[DFT-r2SCAN] Ti3CrC4 (#166), molybdenum at the titanium position (Mo_{Ti}) (site 2 of 2), 1 in 12 (remark: doubtful): DOS within ~0.4 eV of EF = 0.359 states/eV per atom, spin polarisation of the electronic states near the Fermi level = 46.57 %, total magnetization of the cell = 7.435 μ_B, maximum atom-resolved spin moment = 1.923 μ_B